Computed values

crystal	symmetry	method	energy of formation [eV per atom]
Co₇Fe₂Si₃O₁₆	R3m	r2SCAN meta-GGA	-1.81
MnRhIr	P4/mmm	r2SCAN meta-GGA	-0.30
Sr3NiO5	P4/mmm	r2SCAN meta-GGA	-2.36
Ba₃YWAs₅	P1̄	r2SCAN meta-GGA	-1.15
Ba₂FeCrO₅	Ima2	r2SCAN+U	-2.54
Co₇Ge	Im3̄m	r2SCAN meta-GGA	-0.01
Hf₂O₃Se	C2/m	r2SCAN+rVV10	-3.23
BaWF8	P-62m	r2SCAN meta-GGA	-3.08
NiIr₂O₅	Cmcm	r2SCAN+U	-0.78
Al₂Te₂S	Cc	r2SCAN+rVV10	-0.74
Cu2GeO5	P-1	r2SCAN meta-GGA	-1.00
ZnHfN₂	Pca2₁	r2SCAN meta-GGA	-1.16